{"compound": "MnPd3Pt2", "space_group": "Cmmm", "method": "r2SCAN meta-GGA", "44 component of the elastic stiffness tensor in Voigt notation [GPa]": 83.1, "55 component of the elastic stiffness tensor in Voigt notation [GPa]": 101, "66 component of the elastic stiffness tensor in Voigt notation [GPa]": 99.2}
{"compound": "C10H18O3", "space_group": "P-1", "method": "r2SCAN+rVV10", "45 component of the elastic stiffness tensor in Voigt notation [GPa]": -1.8, "46 component of the elastic stiffness tensor in Voigt notation [GPa]": 0.6, "56 component of the elastic stiffness tensor in Voigt notation [GPa]": -1.2}
{"compound": "Nb2Rh4Zn3", "space_group": "C2/m", "method": "r2SCAN meta-GGA", "44 component of the elastic stiffness tensor in Voigt notation [GPa]": 95.4, "55 component of the elastic stiffness tensor in Voigt notation [GPa]": 60.4, "66 component of the elastic stiffness tensor in Voigt notation [GPa]": 99.5, "15 component of the elastic stiffness tensor in Voigt notation [GPa]": 24.8, "25 component of the elastic stiffness tensor in Voigt notation [GPa]": -10.1, "35 component of the elastic stiffness tensor in Voigt notation [GPa]": -39.8}
{"compound": "CoGa2F9", "space_group": "C2/m", "method": "r2SCAN+U", "11 component of the elastic stiffness tensor in Voigt notation [GPa]": 175, "12 component of the elastic stiffness tensor in Voigt notation [GPa]": 62.1, "13 component of the elastic stiffness tensor in Voigt notation [GPa]": 88.4, "22 component of the elastic stiffness tensor in Voigt notation [GPa]": 191, "23 component of the elastic stiffness tensor in Voigt notation [GPa]": 93.0, "33 component of the elastic stiffness tensor in Voigt notation [GPa]": 151}
{"compound": "SrLaY2Se4", "space_group": "P2/m", "method": "r2SCAN+rVV10", "46 component of the elastic stiffness tensor in Voigt notation [GPa]": 26.9}
{"compound": "ordered Ta0.5Nb0.5Mo", "space_group": "P4/mmm", "method": "r2SCAN meta-GGA", "11 component of the elastic stiffness tensor in Voigt notation [GPa]": 400, "12 component of the elastic stiffness tensor in Voigt notation [GPa]": 152, "13 component of the elastic stiffness tensor in Voigt notation [GPa]": 152, "33 component of the elastic stiffness tensor in Voigt notation [GPa]": 398, "44 component of the elastic stiffness tensor in Voigt notation [GPa]": 58.2, "66 component of the elastic stiffness tensor in Voigt notation [GPa]": 60.8}
{"compound": "ScPtGa", "space_group": "Pnma", "method": "r2SCAN meta-GGA", "11 component of the elastic stiffness tensor in Voigt notation [GPa]": 141, "12 component of the elastic stiffness tensor in Voigt notation [GPa]": 97.3, "13 component of the elastic stiffness tensor in Voigt notation [GPa]": 103, "22 component of the elastic stiffness tensor in Voigt notation [GPa]": 244, "23 component of the elastic stiffness tensor in Voigt notation [GPa]": 132, "33 component of the elastic stiffness tensor in Voigt notation [GPa]": 228}
{"compound": "SrMgAu4Al2", "space_group": "R-3m", "method": "r2SCAN meta-GGA", "11 component of the elastic stiffness tensor in Voigt notation [GPa]": 146, "12 component of the elastic stiffness tensor in Voigt notation [GPa]": 69.3, "13 component of the elastic stiffness tensor in Voigt notation [GPa]": 55.2, "33 component of the elastic stiffness tensor in Voigt notation [GPa]": 85.5, "44 component of the elastic stiffness tensor in Voigt notation [GPa]": 32.8, "14 component of the elastic stiffness tensor in Voigt notation [GPa]": -13.4}
{"compound": "Zr2Ni6Si", "space_group": "C2/m", "method": "r2SCAN meta-GGA", "44 component of the elastic stiffness tensor in Voigt notation [GPa]": 62.0, "55 component of the elastic stiffness tensor in Voigt notation [GPa]": 88.6, "66 component of the elastic stiffness tensor in Voigt notation [GPa]": 80.0, "15 component of the elastic stiffness tensor in Voigt notation [GPa]": -12.9, "25 component of the elastic stiffness tensor in Voigt notation [GPa]": 29.1, "35 component of the elastic stiffness tensor in Voigt notation [GPa]": -7.9}
{"compound": "zinc pyroarsenate", "space_group": "C2/c", "method": "r2SCAN meta-GGA", "44 component of the elastic stiffness tensor in Voigt notation [GPa]": 53.0, "55 component of the elastic stiffness tensor in Voigt notation [GPa]": 44.3, "66 component of the elastic stiffness tensor in Voigt notation [GPa]": 31.9, "15 component of the elastic stiffness tensor in Voigt notation [GPa]": -32.4, "25 component of the elastic stiffness tensor in Voigt notation [GPa]": -23.4, "35 component of the elastic stiffness tensor in Voigt notation [GPa]": -25.2}
{"compound": "Ba4RhCuZn2", "space_group": "P-6m2", "method": "r2SCAN+rVV10", "11 component of the elastic stiffness tensor in Voigt notation [GPa]": 38.7, "12 component of the elastic stiffness tensor in Voigt notation [GPa]": 23.4, "13 component of the elastic stiffness tensor in Voigt notation [GPa]": 7.5, "33 component of the elastic stiffness tensor in Voigt notation [GPa]": 25.0, "44 component of the elastic stiffness tensor in Voigt notation [GPa]": 2.4}
{"compound": "Ba3Sc2Bi4", "space_group": "C2/m", "method": "r2SCAN+rVV10", "46 component of the elastic stiffness tensor in Voigt notation [GPa]": 4.1}
{"compound": "SrAgO2", "space_group": "P4/mmm", "method": "r2SCAN meta-GGA", "11 component of the elastic stiffness tensor in Voigt notation [GPa]": 277, "12 component of the elastic stiffness tensor in Voigt notation [GPa]": 114, "13 component of the elastic stiffness tensor in Voigt notation [GPa]": 28.6, "33 component of the elastic stiffness tensor in Voigt notation [GPa]": 141, "44 component of the elastic stiffness tensor in Voigt notation [GPa]": 27.3, "66 component of the elastic stiffness tensor in Voigt notation [GPa]": 77.0}
{"compound": "CoGaGe", "space_group": "F-43m", "method": "r2SCAN meta-GGA", "11 component of the elastic stiffness tensor in Voigt notation [GPa]": 191, "12 component of the elastic stiffness tensor in Voigt notation [GPa]": 117, "44 component of the elastic stiffness tensor in Voigt notation [GPa]": 50.7}
{"compound": "Ba2YAlO5", "space_group": "P21/c", "method": "r2SCAN meta-GGA", "46 component of the elastic stiffness tensor in Voigt notation [GPa]": 0.5}
{"compound": "ScFePt6", "space_group": "P4/mmm", "method": "r2SCAN meta-GGA", "11 component of the elastic stiffness tensor in Voigt notation [GPa]": 323, "12 component of the elastic stiffness tensor in Voigt notation [GPa]": 184, "13 component of the elastic stiffness tensor in Voigt notation [GPa]": 188, "33 component of the elastic stiffness tensor in Voigt notation [GPa]": 327, "44 component of the elastic stiffness tensor in Voigt notation [GPa]": 126, "66 component of the elastic stiffness tensor in Voigt notation [GPa]": 119}